Simulation summary

Formula; Space group; Case; Theory; Remark; Volume per atom [Å3/atom]
Y2ZrN3; #12; -; DFT-PBEsol; -; 13.3
TiV2SiC4; #25; -; PET-MAD-S 1.6 (machine-learned potential); -; 11.6
Zr6PdIn; #200; -; vdW-DF-cx; -; 20.8
Ca2SnSeS2; #5; -; DFT-PBEsol; -; 24.0
Y2CrN; R-3m; +3% biaxial strain in the (0001) plane; MS-B86bl; -; 21.7
Mg5ZnS2Se2Te2; #1; -; r2SCANh; -; 26.3
NbGeSe; #129; -; optB88-vdW; doubtful: the cells may differ in a second way, such as a distortion that only some of them made, so their differences needn't come from the stated change; 18.5
Mn2CoSn; #216; ε_[111] = +1.2%, uniaxial; DFT-PBEsol; doubtful; 13.0